Relaxed structures from a DFT study of a Si vacancy near the interface of HfO2/SiO2 on Si0.75Ge0.25(001) strained to Si

They can include metastable forms and reference structures, such as a clean host or a free molecule. Learned potentials proposed many of the starting structures, and made any amorphous part.

A periodic cell (Ge22H4Hf33O130Si99, charge +1, net moment 1 μB), relaxed in r2SCAN:
288
Lattice="10.8885 0 0 0 10.8885 0 1.0626 -0.3853 38.1647" pbc="T T T"
O 2.869 2.633 0.133
Si 2.406 6.864 0.115
Si 9.477 9.497 0.076
Si 4.033 3.772 0.243
O 8.554 8.169 0.22
Si 1.558 1.672 0.335
Si 4.105 9.429 0.328
Si 7.374 7.048 0.431
Si 7.492 1.868 0.489
Si 9.147 3.64 0.51
Ge 5.667 8.208 1.623
Ge 2.629 10.773 1.601
Si 8.47 0.121 1.686
Si 5.667 2.759 1.672
Si 3.087 5.417 1.746
Ge 0.055 2.741 1.761
Ge 8.472 5.507 1.818
Si 4.21 1.298 2.933
Si 1.243 9.198 2.972
Ge 7.031 9.63 3.019
Si 6.984 4.134 3.135
Ge 1.488 4.18 3.055
Si 4.375 6.832 3.104
Si 10.004 7.015 3.097
Si 9.778 1.297 3.208
Si 5.577 0.041 4.395
Ge 2.919 2.706 4.376
Si 2.87 8.157 4.371
Ge 8.407 8.197 4.423
Si 8.348 2.715 4.454
Si 0.204 5.533 4.517
Si 5.664 5.466 4.512
Si 0.232 10.76 4.465
Si 1.568 1.313 5.794
Si 6.961 1.365 5.766
Si 4.264 4.092 5.783
Si 9.724 4.089 5.816
Si 1.608 6.818 5.828
Si 7.035 6.821 5.844
Si 4.254 9.526 5.768
Si 9.722 9.539 5.855
Si 2.953 0.021 7.178
Ge 8.328 0.018 7.185
Si 0.202 2.7 7.164
Ge 5.607 2.714 7.161
Ge 2.933 5.446 7.211
Si 8.401 5.468 7.199
Ge 11.076 8.136 7.199
Si 5.637 8.185 7.174
Si 4.284 1.357 8.593
Si 9.726 1.371 8.559
Si 1.542 4.067 8.561
Ge 6.991 4.111 8.564
Si 4.327 6.805 8.576
Si 9.722 6.79 8.621
Si 6.986 9.524 8.581
Ge 1.566 9.556 8.572
Si 11.028 -0.008 9.933
Si 2.943 2.77 9.921
Si 5.675 0.017 9.95
Ge 8.351 2.698 9.977
Si 11.092 5.425 9.958
Si 5.635 5.458 9.976
Ge 2.959 8.162 9.978
Si 8.352 8.174 9.958
Si 1.547 1.38 11.156
Si 9.698 4.105 11.308
Si 1.557 6.785 11.338
Si 6.987 6.819 11.313
Si 4.366 9.55 11.309
Si 6.992 1.329 11.412
Si 4.303 4.096 11.375
Si 9.685 9.532 11.37
Ge 2.949 0.09 12.531
Ge 11.049 2.645 12.564
Si 2.97 5.517 12.718
Ge 8.334 5.465 12.718
Si 11.089 8.163 12.691
Si 8.326 -0.037 12.816
Si 5.654 2.716 12.781
Ge 5.677 8.18 12.767
Ge 1.555 4.058 13.901
Si 1.636 9.577 13.89
Si 4.281 1.315 14.096
Si 9.76 1.305 14.081
Si 9.742 6.838 14.098
Si 6.978 4.088 14.177
Si 4.228 6.898 14.197
Ge 7.024 9.512 14.369
Si 2.631 2.487 15.246
Si 0.534 0.157 15.315
Si 8.705 2.955 15.337
Si 10.917 5.199 15.254
Si 3.246 8.751 15.371
Si 5.043 10.401 15.423
Si 5.829 5.745 15.46
Si 8.245 7.821 15.641
O 1.56 1.357 15.749
O 9.812 4.087 15.809
O 7.056 6.735 15.89
H 0.804 5.806 16.354
O 3.058 3.295 16.584
O 8.165 2.177 16.667
O 11.175 10.223 16.715
H 5.284 -0.054 16.829
O 2.458 8.624 16.834
O 5.095 5.402 16.873
O 8.89 8.065 17.132
Si 1.262 9.341 17.694
O 6.464 3.546 18.037
Si 2.584 3.366 18.13
Si 7.844 2.706 18.165
O 1.057 3.956 18.233
O 10.02 5.89 18.152
Si 5.301 4.643 18.279
Si 9.775 7.478 18.37
O 11.207 8.229 18.392
O 2.681 1.884 18.74
O 9.214 3.451 18.657
O 3.815 4.208 18.799
Si 10.492 4.473 18.809
O 1.953 10.248 18.839
O 7.424 1.493 19.12
O 5.938 5.571 19.443
Si 2.057 0.743 19.682
O 8.987 7.714 19.794
O 11.444 1.269 20.037
O 6.655 10.058 20.13
Si 7.519 0.534 20.404
O 10.719 4.728 20.378
O 9.117 0.247 20.578
O 2.917 0.556 21.031
Si 6.374 5.179 20.957
Si 10.377 1.022 21.199
O 7.819 4.524 21.228
Si 9.183 7.978 21.386
Hf 5.987 8.79 21.461
O 5.272 4.144 21.583
O 6.368 6.65 21.664
O 10.353 8.946 21.733
O 7.069 1.197 21.798
O 3.239 5.745 21.811
O 10.014 2.405 22.045
Hf 9.702 4.452 21.98
O 4.136 8.22 22.038
O 9.313 6.57 22.242
O 7.842 8.559 22.209
O 2.837 3.129 22.313
Si 3.876 4.351 22.338
O 1.536 7.686 22.296
O 11.031 0.271 22.481
Si 2.999 7.172 22.517
O 5.38 10.266 22.724
Hf 3.134 1.023 22.939
O 11.277 4.803 23.294
Hf 0.68 9.224 23.269
O 2.571 9.944 23.441
Hf 7.565 6.623 23.483
Hf 6.565 0.839 23.683
O 4.891 1.949 23.732
O 1.575 1.804 23.883
O 3.827 4.585 23.997
O 6.455 4.992 23.97
Hf 10.419 1.53 24.097
O 8.844 4.852 24.102
O 8.393 1.975 24.156
O 3.329 7.191 24.194
O 5.864 7.601 24.192
Hf 1.831 3.818 24.317
Hf 4.425 9.178 24.268
O 11.446 7.818 24.804
Hf 10.414 6.023 24.875
O 8.714 7.444 24.934
O 10.617 10.594 24.878
O 6.2 10.136 25.041
Hf 5.023 5.91 25.129
O 3.699 0.332 25.204
Hf 7.491 3.596 25.163
O 10.981 3.063 25.403
O 1.361 5.469 25.614
O 6.566 1.659 25.698
Hf 4.526 2.193 25.865
O 2.699 3.002 26.047
O 5.573 4.001 26.086
Hf 2.14 7.308 26.146
O 3.699 8.762 26.172
O 6.682 6.261 26.472
O 3.742 6.01 26.653
O 8.583 9.765 26.664
O 9.767 5.979 26.75
Hf 6.801 -0.25 26.901
Hf 8.277 7.581 26.921
Hf 10.502 10.414 26.927
O 1.435 0.767 26.998
O 1.262 9.112 27.006
Hf 3.004 10.467 27.038
O 7.977 3.744 27.062
O 9.905 1.445 27.184
Hf 0.918 2.706 27.292
O 4.671 0.886 27.503
O 6.483 8.805 27.702
Hf 6.489 4.905 28.036
O 1.923 6.89 28.209
O 9.956 7.936 28.151
O 7.246 1.121 28.345
O 10.372 3.9 28.352
Hf 8.857 2.483 28.527
O 2.22 3.777 28.466
O 4.882 3.657 28.609
Hf 3.359 5.46 28.627
O 8.003 6.163 28.697
Hf 9.934 5.844 28.876
O 5.202 6.378 28.995
O 2.759 9.699 28.998
O 10.599 10.323 29.018
Hf 0.82 8.505 29.1
Hf 5.578 1.869 29.349
O 0.908 1.851 29.502
Hf 5.754 8.316 29.527
O 7.273 3.453 29.56
O 5.386 10.465 29.806
O 3.713 1.489 30.056
O 11.046 6.93 30.245
Hf 2.341 2.953 30.337
O 9.256 1.864 30.427
O 2.885 5.104 30.523
O 7.36 8.201 30.526
Hf 10.878 0.477 30.726
Hf 3.577 10.344 30.654
O 9.506 4.646 30.883
O 4.39 8.45 31.033
O 0.924 9.351 31.013
O 5.829 2.495 31.402
Hf 7.904 3.227 31.542
O 1.929 0.842 31.758
O 1.036 3.675 31.788
Si 10.553 4.485 32.089
Si 7.695 8.394 32.093
O 3.481 3.375 32.227
Hf 11.147 7.846 32.233
O 7.074 4.903 32.28
O 9.865 0.074 32.428
O 2.383 7.199 32.387
O 9.159 7.837 32.352
O 7.442 9.936 32.49
Hf 2.482 5.172 32.575
Si 4.809 2.595 32.673
O 11.209 5.802 32.742
O 7.791 1.695 32.792
O 3.212 9.827 32.843
O 6.493 7.571 32.918
Si 8.396 0.236 33.077
Si 2.733 0.459 33.139
O 4.238 1.121 33.072
O 4.714 5.928 33.126
Hf 4.05 7.938 33.069
O 9.752 3.569 33.206
Si 6.365 5.924 33.274
O 5.405 3.313 34.02
O 11.224 8.7 34.031
O 1.909 0.751 34.466
O 2.334 5.222 34.547
O 8.262 0.07 34.711
O 7.166 5.841 34.709
Si 9.966 3.43 34.859
O 3.395 7.625 34.954
O 11.48 2.857 35.224
O 8.756 2.533 35.417
O 9.655 4.92 35.401
O 9.257 7.479 35.354
O 3.451 2.529 35.515
Si 5.079 2.772 35.533
Si 2.388 6.487 35.53
Si 10.737 8.175 35.456
Si 1.923 1.929 35.584
Si 8.509 6.065 35.607
Si 7.794 1.25 35.705
O 6.175 1.558 35.682
O 11.823 7.074 35.959
O 10.687 9.342 36.63
O 5.391 3.754 36.818
O 2.858 5.823 36.98
O 1.824 1.234 37.051
O 8.129 0.806 37.222
O 7.995 6.039 37.155
H 5.788 9.726 37.328
H 10.723 3.658 37.352
O 4.192 7.836 37.882

A periodic cell (Ge22H4Hf33O130Si99, charge +2), relaxed in r2SCAN:
288
Lattice="10.8885 0 0 0 10.8885 0 1.0626 -0.3853 38.1647" pbc="T T T"
Si 2.462 6.75 0.071
O 7.988 8.236 0.126
O 2.824 2.685 0.161
Si 4.068 3.738 0.227
Si 1.524 1.713 0.337
Si 3.936 9.42 0.339
Si 7.073 6.922 0.407
Si 9.35 9.055 0.38
Si 7.514 1.768 0.463
Si 9.059 3.636 0.463
Ge 2.589 10.848 1.649
Si 8.514 0.044 1.699
Si 5.689 2.719 1.65
Ge 10.868 2.771 1.747
Ge 5.48 8.194 1.663
Si 3.113 5.396 1.756
Ge 8.411 5.522 1.776
Si 10.062 7.431 2.631
Si 4.17 1.363 2.927
Ge 1.418 4.238 2.995
Ge 6.923 9.668 2.966
Si 6.94 4.165 3.091
Si 1.263 9.341 3.071
Si 9.736 1.327 3.223
Si 4.264 6.863 3.179
Si 11.004 5.771 4.26
Ge 8.43 8.272 4.285
Si 5.535 0.106 4.391
Ge 2.873 2.798 4.365
Si 8.312 2.787 4.437
Si 2.846 8.261 4.443
Si 0.238 -0.004 4.528
Si 5.648 5.515 4.499
Si 6.926 1.436 5.746
Si 9.713 4.257 5.679
Si 1.551 1.44 5.823
Si 4.231 4.165 5.765
Si 1.503 6.897 5.761
Si 7.06 6.902 5.758
Si 4.25 9.604 5.789
Si 9.675 9.612 5.805
Si 11.056 2.859 7.115
Si 5.659 8.252 7.142
Si 2.929 0.105 7.187
Ge 8.289 0.084 7.164
Ge 5.563 2.778 7.153
Ge 2.861 5.523 7.16
Si 8.384 5.548 7.151
Ge 11.013 8.212 7.181
Si 9.697 1.473 8.491
Ge 6.97 4.188 8.516
Si 4.296 6.878 8.506
Ge 1.526 9.626 8.538
Si 4.258 1.426 8.597
Si 1.508 4.16 8.551
Si 9.684 6.857 8.603
Si 6.969 9.589 8.573
Si 10.99 0.085 9.899
Si 2.911 2.847 9.914
Si 5.598 5.53 9.943
Ge 2.933 8.227 9.949
Si 5.65 0.079 9.95
Ge 8.318 2.767 9.957
Si 11.06 5.505 9.957
Si 8.327 8.241 9.956
Si 1.519 1.446 11.133
Si 9.671 4.167 11.288
Si 1.537 6.856 11.321
Si 6.953 6.881 11.289
Si 4.339 9.601 11.29
Si 9.664 9.608 11.345
Si 6.97 1.393 11.398
Si 4.28 4.167 11.355
Ge 2.912 0.146 12.527
Ge 11.025 2.706 12.572
Ge 8.295 5.518 12.719
Si 2.944 5.581 12.712
Si 11.063 8.234 12.678
Si 8.302 0.023 12.808
Si 5.628 2.78 12.77
Ge 5.652 8.234 12.774
Ge 1.534 4.122 13.896
Si 1.612 9.627 13.883
Si 4.255 1.37 14.074
Si 9.74 1.353 14.072
Si 9.718 6.893 14.076
Si 6.953 4.136 14.175
Si 4.204 6.949 14.195
Ge 7.007 9.569 14.363
Si 0.512 0.204 15.327
Si 2.608 2.542 15.252
Si 8.683 2.995 15.35
Si 10.891 5.258 15.258
Si 3.223 8.804 15.37
Si 5.024 10.467 15.418
Si 5.806 5.789 15.478
O 1.532 1.412 15.732
Si 8.234 7.867 15.654
O 9.786 4.141 15.787
O 7.034 6.79 15.866
H 0.772 5.872 16.357
O 3.05 3.331 16.586
O 8.158 2.202 16.667
O 11.163 10.262 16.715
H 5.27 0.02 16.819
O 2.435 8.661 16.82
O 5.092 5.443 16.89
O 8.882 8.083 17.136
Si 1.248 9.376 17.703
O 6.456 3.562 18.012
Si 2.577 3.393 18.143
Si 7.836 2.725 18.179
O 1.05 3.985 18.22
O 10.02 5.913 18.156
Si 5.303 4.663 18.294
Si 9.767 7.497 18.388
O 11.194 8.259 18.384
O 9.211 3.475 18.64
O 2.672 1.907 18.738
O 3.814 4.233 18.8
Si 10.488 4.494 18.822
O 1.956 10.279 18.83
O 7.417 1.514 19.132
O 5.958 5.575 19.454
Si 2.065 0.765 19.696
O 8.98 7.731 19.803
O 0.564 1.278 20.053
O 6.661 10.064 20.137
Si 7.523 0.54 20.415
O 10.724 4.733 20.384
O 9.124 0.258 20.567
O 2.938 0.562 21.029
Si 6.399 5.18 20.972
Si 10.38 1.022 21.214
O 7.841 4.513 21.22
Si 9.192 7.982 21.401
Hf 6.001 8.792 21.48
O 5.292 4.142 21.583
O 6.399 6.651 21.672
O 10.378 8.934 21.729
O 7.079 1.194 21.813
O 3.256 5.736 21.814
Hf 9.717 4.447 22.003
O 4.155 8.207 22.038
O 10.026 2.404 22.058
O 9.319 6.566 22.242
O 7.86 8.571 22.23
O 2.866 3.116 22.319
Si 3.897 4.346 22.343
O 1.555 7.676 22.305
O 11.024 0.256 22.491
Si 3.018 7.162 22.526
O 5.382 10.265 22.741
Hf 3.163 1.008 22.948
O 11.302 4.793 23.302
Hf 0.698 9.209 23.28
O 2.586 9.935 23.445
Hf 7.587 6.622 23.505
Hf 6.585 0.822 23.704
O 4.909 1.933 23.758
O 1.596 1.784 23.88
O 3.847 4.582 24
O 6.481 4.984 23.97
Hf 10.44 1.509 24.115
O 8.869 4.837 24.106
O 8.414 1.954 24.168
O 3.35 7.185 24.202
O 5.884 7.592 24.205
Hf 1.858 3.799 24.322
Hf 4.438 9.169 24.292
O 11.471 7.799 24.818
Hf 10.441 6 24.895
O 10.65 10.573 24.896
O 8.747 7.422 24.954
Hf 5.047 5.893 25.133
O 6.233 10.112 25.051
O 3.725 0.297 25.228
Hf 7.511 3.577 25.169
O 11.006 3.045 25.409
O 1.39 5.446 25.626
O 6.591 1.635 25.714
Hf 4.553 2.161 25.893
O 2.726 2.977 26.045
O 5.597 3.98 26.08
Hf 2.157 7.286 26.167
O 3.722 8.735 26.196
O 6.719 6.226 26.476
O 3.766 5.994 26.657
O 8.625 9.723 26.69
O 9.804 5.955 26.774
Hf 8.316 7.539 26.946
Hf 10.541 10.383 26.948
Hf 6.838 10.594 26.914
O 1.472 0.738 27.014
O 1.286 9.076 27.043
O 8.008 3.706 27.066
Hf 3.032 10.432 27.074
O 9.942 1.416 27.193
Hf 0.942 2.676 27.293
O 4.708 0.839 27.521
O 6.521 8.76 27.716
Hf 6.522 4.866 28.038
O 1.937 6.847 28.236
O 9.981 7.886 28.21
O 7.287 1.08 28.351
O 10.403 3.868 28.37
Hf 8.892 2.451 28.537
O 2.253 3.73 28.467
O 4.918 3.599 28.587
Hf 3.383 5.421 28.614
O 8.03 6.115 28.71
Hf 9.964 5.81 28.921
O 5.23 6.33 28.996
O 2.765 9.669 29.043
O 10.629 10.283 29.042
Hf 0.832 8.459 29.159
Hf 5.618 1.83 29.347
O 0.927 1.807 29.517
Hf 5.804 8.257 29.539
O 7.302 3.411 29.565
O 5.431 10.404 29.807
O 3.752 1.44 30.057
Hf 2.372 2.897 30.331
O 11.066 6.89 30.317
O 9.277 1.823 30.445
O 2.938 5.054 30.511
O 7.417 8.127 30.537
Hf 10.902 0.434 30.749
Hf 3.636 10.303 30.668
O 9.529 4.614 30.903
O 4.427 8.397 31.041
O 0.899 9.307 31.081
O 5.865 2.441 31.404
Hf 7.934 3.176 31.547
O 1.959 0.796 31.765
O 1.06 3.655 31.771
Si 10.579 4.453 32.108
Si 7.72 8.364 32.103
O 3.506 3.318 32.208
O 7.106 4.868 32.252
Hf 11.164 7.823 32.343
O 2.397 7.162 32.412
O 9.178 7.828 32.443
O 7.452 9.915 32.448
O 9.892 0.031 32.463
Hf 2.51 5.13 32.529
Si 4.833 2.546 32.663
O 7.817 1.658 32.823
O 11.233 5.756 32.795
O 6.507 7.547 32.918
O 3.239 9.776 32.861
Si 8.409 0.188 33.078
Si 2.762 0.412 33.144
O 4.267 1.071 33.073
O 4.745 5.885 33.066
Hf 4.081 7.888 33.067
O 9.779 3.515 33.212
Si 6.388 5.89 33.233
O 5.425 3.266 34.013
O 11.271 8.547 34.231
O 1.93 0.702 34.469
O 2.485 5.031 34.503
O 8.247 -0.031 34.706
O 7.185 5.809 34.668
Si 9.974 3.346 34.859
O 3.451 7.494 34.958
O 11.501 2.814 35.226
O 8.798 2.408 35.422
O 9.607 4.805 35.443
O 3.481 2.458 35.529
Si 5.102 2.715 35.517
Si 2.515 6.283 35.491
O 9.328 7.336 35.545
Si 1.944 1.888 35.574
Si 8.477 5.96 35.639
Si 10.862 7.913 35.644
Si 7.796 1.156 35.694
O 6.185 1.492 35.673
O 1.026 6.719 35.962
O 5.43 3.69 36.807
O 3.086 5.634 36.918
O 11.002 8.859 37.029
O 1.82 1.214 37.055
O 7.806 5.859 37.134
O 8.105 0.705 37.22
H 10.712 3.613 37.328
H 5.613 9.64 37.296
O 3.907 7.88 37.974

A periodic cell (Ge22H4Hf33O130Si99, charge +2), relaxed in r2SCAN:
288
Lattice="10.8885 0 0 0 10.8885 0 1.0626 -0.3853 38.1647" pbc="T T T"
O 2.892 2.629 0.135
Si 2.471 6.791 0.077
O 8.367 8.225 0.144
Si 4.061 3.763 0.23
Si 1.575 1.681 0.329
Si 4.064 9.421 0.33
Si 7.278 6.999 0.413
Si 7.505 1.889 0.468
Si 9.163 3.657 0.489
Ge 5.617 8.189 1.627
Ge 2.635 10.792 1.613
Si 8.449 0.163 1.742
Ge 0.071 2.762 1.744
Si 5.686 2.761 1.662
Si 3.114 5.401 1.746
Ge 8.492 5.532 1.793
Si 4.224 1.308 2.934
Si 10.045 7.062 3.039
Si 1.295 9.237 3.032
Ge 7.015 9.599 3.014
Si 7.008 4.149 3.115
Ge 1.5 4.185 3.055
Si 4.367 6.823 3.129
Si 9.838 1.318 3.22
Si 5.591 0.046 4.391
Ge 2.938 2.719 4.376
Si 8.365 2.727 4.441
Si 2.898 8.166 4.405
Ge 8.443 8.203 4.404
Si 5.691 5.469 4.511
Si 0.214 5.567 4.485
Si 0.267 10.781 4.5
Si 1.599 1.336 5.813
Si 6.982 1.37 5.757
Si 4.289 4.097 5.781
Si 9.751 4.104 5.799
Si 1.617 6.822 5.831
Si 7.07 6.827 5.831
Si 4.287 9.531 5.781
Si 9.736 9.548 5.856
Si 2.981 0.028 7.185
Ge 8.344 0.027 7.185
Si 0.223 2.721 7.164
Ge 5.628 2.716 7.157
Ge 2.951 5.452 7.207
Si 8.425 5.472 7.192
Ge 0.201 8.142 7.2
Si 5.675 8.191 7.174
Si 4.31 1.361 8.596
Si 9.747 1.379 8.554
Si 1.566 4.076 8.563
Ge 7.015 4.114 8.557
Si 4.354 6.809 8.564
Si 9.743 6.792 8.62
Si 7.012 9.529 8.585
Ge 1.586 9.561 8.567
Si 11.046 -0.002 9.929
Si 2.966 2.774 9.921
Si 5.697 0.02 9.954
Ge 8.37 2.702 9.976
Si 11.114 5.431 9.96
Si 5.656 5.461 9.973
Ge 2.982 8.166 9.973
Si 8.376 8.177 9.959
Si 1.572 1.38 11.15
Si 9.722 4.105 11.305
Si 1.584 6.786 11.333
Si 7.011 6.819 11.309
Si 4.391 9.546 11.307
Si 7.017 1.329 11.411
Si 4.329 4.096 11.373
Si 9.711 9.532 11.368
Ge 2.968 0.088 12.532
Ge 11.072 2.643 12.566
Si 2.994 5.516 12.716
Ge 8.355 5.463 12.721
Si 11.113 8.163 12.69
Si 8.349 -0.04 12.814
Si 5.677 2.714 12.78
Ge 5.701 8.178 12.77
Ge 1.578 4.059 13.896
Si 1.66 9.571 13.887
Si 4.304 1.311 14.091
Si 9.783 1.299 14.076
Si 9.766 6.835 14.094
Si 7 4.085 14.176
Si 4.25 6.896 14.194
Ge 7.048 9.511 14.368
Si 2.651 2.485 15.245
Si 0.555 0.15 15.317
Si 8.728 2.947 15.339
Si 10.94 5.197 15.257
Si 3.268 8.747 15.373
Si 5.066 10.401 15.426
Si 5.849 5.741 15.463
Si 8.27 7.818 15.644
O 1.579 1.353 15.736
O 9.837 4.081 15.798
O 7.079 6.733 15.876
H 0.831 5.805 16.354
O 3.077 3.293 16.577
O 8.189 2.164 16.661
O 11.198 10.211 16.709
H 5.314 -0.051 16.829
O 2.476 8.612 16.827
O 5.112 5.402 16.87
O 8.913 8.058 17.128
Si 1.282 9.33 17.695
O 6.484 3.54 18.007
Si 2.602 3.358 18.129
O 10.04 5.879 18.138
Si 7.861 2.697 18.161
O 1.075 3.948 18.223
Si 5.322 4.633 18.274
Si 9.795 7.464 18.372
O 11.227 8.217 18.386
O 9.233 3.443 18.644
O 2.699 1.872 18.725
O 3.836 4.198 18.792
Si 10.51 4.463 18.805
O 1.977 10.239 18.83
O 7.432 1.488 19.114
O 5.964 5.555 19.436
Si 2.079 0.735 19.676
O 9.003 7.697 19.788
O 0.577 1.258 20.026
O 6.674 10.046 20.117
Si 7.537 0.52 20.394
O 10.736 4.72 20.37
O 9.137 0.239 20.556
O 2.942 0.546 21.02
Si 6.393 5.165 20.953
Si 10.395 1.01 21.186
O 7.838 4.508 21.219
Si 9.2 7.965 21.382
Hf 6.004 8.778 21.451
O 5.29 4.129 21.574
O 6.386 6.636 21.657
O 10.371 8.933 21.72
O 7.091 1.18 21.79
O 3.258 5.729 21.802
O 10.031 2.392 22.033
Hf 9.719 4.438 21.975
O 4.156 8.204 22.035
O 9.331 6.557 22.236
O 7.859 8.547 22.202
O 2.855 3.114 22.304
Si 3.894 4.336 22.33
O 1.554 7.672 22.284
O 11.049 0.257 22.468
Si 3.016 7.156 22.508
O 5.397 10.252 22.714
Hf 3.153 1.008 22.931
O 11.295 4.79 23.285
Hf 0.699 9.209 23.257
O 2.588 9.93 23.431
Hf 7.58 6.608 23.476
Hf 6.583 0.823 23.674
O 4.909 1.934 23.724
O 1.592 1.789 23.874
O 3.845 4.568 23.99
O 6.472 4.976 23.965
Hf 10.436 1.515 24.083
O 8.41 1.961 24.148
O 8.861 4.835 24.092
O 3.344 7.174 24.186
O 5.881 7.584 24.188
Hf 1.849 3.803 24.307
Hf 4.442 9.161 24.257
O 11.463 7.802 24.793
Hf 10.432 6.007 24.863
O 8.73 7.428 24.926
O 10.635 10.58 24.866
O 6.216 10.119 25.03
Hf 5.039 5.893 25.122
O 3.714 0.317 25.196
Hf 7.51 3.579 25.156
O 10.996 3.048 25.392
O 1.377 5.453 25.607
O 6.583 1.642 25.691
Hf 4.543 2.179 25.854
O 2.715 2.987 26.038
O 5.591 3.985 26.083
Hf 2.155 7.292 26.134
O 3.714 8.746 26.163
O 6.698 6.243 26.467
O 3.758 5.994 26.647
O 9.78 5.958 26.741
O 8.601 9.746 26.654
Hf 6.821 -0.269 26.887
Hf 8.292 7.563 26.91
Hf 10.519 10.398 26.912
O 1.451 0.751 26.992
O 1.277 9.096 26.997
Hf 3.021 10.453 27.025
O 7.992 3.724 27.059
O 9.92 1.428 27.173
Hf 0.932 2.69 27.276
O 4.684 0.872 27.496
O 6.501 8.786 27.693
Hf 6.503 4.886 28.028
O 9.973 7.914 28.143
O 1.932 6.869 28.201
O 7.261 1.099 28.337
O 10.387 3.878 28.347
Hf 8.871 2.462 28.515
O 2.233 3.757 28.459
O 4.894 3.639 28.607
Hf 3.372 5.442 28.614
O 8.018 6.14 28.693
Hf 9.949 5.823 28.858
O 5.214 6.361 28.989
O 2.772 9.678 28.988
O 10.614 10.303 29.008
Hf 0.835 8.487 29.084
Hf 5.591 1.847 29.334
O 0.92 1.83 29.503
Hf 5.774 8.297 29.514
O 7.284 3.426 29.554
O 5.396 10.44 29.796
O 3.728 1.466 30.054
O 11.053 6.913 30.242
Hf 2.357 2.93 30.326
O 9.263 1.835 30.424
O 2.895 5.087 30.516
O 7.382 8.189 30.518
Hf 3.589 10.321 30.64
Hf 10.889 0.455 30.714
O 9.518 4.612 30.885
O 4.406 8.427 31.027
O 0.94 9.329 31.004
O 5.85 2.457 31.399
Hf 7.918 3.195 31.527
O 1.944 0.818 31.758
O 1.056 3.651 31.787
Si 10.571 4.457 32.084
Si 7.707 8.377 32.084
O 3.505 3.356 32.222
Hf 11.155 7.817 32.203
O 7.082 4.875 32.262
O 9.882 0.044 32.426
O 2.393 7.179 32.382
O 9.168 7.819 32.365
O 7.451 9.916 32.495
Hf 2.5 5.151 32.556
Si 4.828 2.567 32.664
O 11.22 5.78 32.734
O 7.815 1.678 32.809
O 3.228 9.804 32.844
O 6.5 7.548 32.902
Hf 4.065 7.919 33.047
Si 8.415 0.212 33.07
Si 2.749 0.436 33.133
O 4.252 1.101 33.083
O 4.723 5.902 33.118
O 9.78 3.545 33.214
Si 6.373 5.901 33.247
O 5.432 3.281 34.016
O 11.246 8.656 34.031
O 1.929 0.729 34.468
O 2.324 5.206 34.537
O 8.29 0.04 34.713
O 7.183 5.819 34.683
Si 9.994 3.407 34.856
O 3.419 7.603 34.953
O 11.507 2.841 35.235
O 8.793 2.507 35.438
O 9.669 4.894 35.411
O 9.276 7.444 35.396
Si 10.764 8.121 35.439
O 3.479 2.505 35.526
Si 5.106 2.751 35.526
Si 2.412 6.466 35.514
Si 1.95 1.91 35.577
Si 8.51 6.025 35.595
Si 7.827 1.225 35.697
O 6.212 1.545 35.71
O 11.863 7.072 36.005
O 10.691 9.338 36.615
O 5.414 3.745 36.81
O 2.898 5.77 36.954
O 1.843 1.217 37.052
O 7.95 5.982 37.134
O 8.188 0.754 37.218
H 10.759 3.651 37.334
H 5.749 9.691 37.316
O 4.112 7.844 37.913
Si 10.116 9.251 38.098
